First-principles data

| formula | space group | theory | Drude plasma frequency [eV] |
|---|---|---|---|
| Sr$_{2}$In | Pnma | r2SCAN, from the optical spectrum | 1.57 |